The Cr_Mo defect in Cr3Si-type Mo3Sn (on 1 of 24 sublattice sites) was studied in HSEsol, where its density of electronic states g(E) within roughly 0.4 eV on either side of the Fermi level equals 0.468 states/eV per atom. Within DFT-PBEsol, WSO2 (Cmmm, No. 65) (remark: doubtful: the cell and its end members may not have kept one structure) is found to have an energy relative to the composition-weighted average of WO3 and WS3 in their P6/mmm forms of 247.8 meV/atom. Ca2Ag2Al3Ga3 intermetallic (C2, No. 5) was studied in DFT-r2SCAN (remark: doubtful), where its energy relative to the composition-weighted average of CaAgGa3 and CaAgAl3 in their I4mm forms equals -50.02 meV/atom. A (0 0 1)-oriented surface of Zr2NiCu intermetallic (P2_1/m, No. 11) (11.9 Å thick) was studied in DFT-r2SCAN, where its average nearest-neighbor distance ⟨d_NN⟩ equals 2.569 angstrom, its separation of the film's two opposite outermost atomic planes equals 10.64 angstrom and its shortest interatomic distance equals 2.466 angstrom. A (1 0 0)-oriented surface of lithium stannate (Cmc2_1, No. 36) (10.1 Å thick) was studied in DFT-PBEsol, where its ionization energy equals 6.20 eV. A (1 0 0)-oriented surface of Mo2CoB2 (molybdenum cobalt boride) (Immm, No. 71) (11.0 Å thick) was studied in MS-PBEl, where its WF equals 4.27 eV. Mg5Cu intermetallic (P-62m, No. 189) was studied in DFT-HSE06, where its density of electronic states g(E) within roughly 0.2 eV on either side of the Fermi level equals 0.240 states/eV per atom. MgLaAgIn intermetallic (F-43m, No. 216) was studied in DFT-HSE06, where its calculated E_gap equals 0.00 eV. Within HSE12s, a (10-10)-oriented surface of Hf2Zr7 intermetallic (P-62m, No. 189) (14.9 Å thick) is found to have a WF of 4.27 eV. Cd3SnTe4 (cadmium tin telluride) (Pm-3m, No. 221) was studied in MACE-MPA-0 (machine-learned potential), where its ΔE_f equals -0.32 eV/atom. The (110) surface of Sr2CaBN3 (P4/mmm) (13.0 Å film) was studied in DFT-HSE06, where its calculated smallest valence-to-conduction band gap at the same k-point equals 1.627 eV. Within DFT-HSE06, a (1 1 0)-oriented surface of NbWMo3 intermetallic (I4mm, No. 107) (4.5 Å thick) is found to have a WF of 4.47 eV. Experiment gives bulk TlGaSe2 (C2/c) a band gap of 1.93 eV. The (100) surface of TlGaSe2 (I4/mcm) (4.0 Å film) was studied in evGW0@PBEsol, where its calculated E_gap equals 2.59 eV. Within DFT-PBEsol, a (1 0 1)-oriented surface of cesium hydrogen sulfide (I4/m, No. 87) (12.0 Å thick) is found to have an electron affinity (EA) of 1.09 eV. Within DFT-HSE06, the Bi_Te defect (site 2 of 4) in Cd7Se3Te4 (R3m, No. 160) (on 1 of 12 sublattice sites) (remark: doubtful: a missing or small moment may come from starting with too little spin, or none) is found to have a calculated max. energy gap near E_F of 0.381 eV, a calculated energy of the lowest unoccupied state relative to the highest occupied state of 0.000 eV, a net spin magnetisation per cell of 0.000 μ_B and a largest on-site spin moment of 0.000 μ_B. Within DFT-r2SCAN, the neutral Cu_Ga defect (3-fold site) in La2Cu3Ga6 intermetallic (P31m, No. 157) (33-site supercell) is found to have an avg. 1NN radial relaxation around the defect (+ outward, − inward) of 0.042 angstrom and a largest atomic shift in the host crystal of 0.070 angstrom.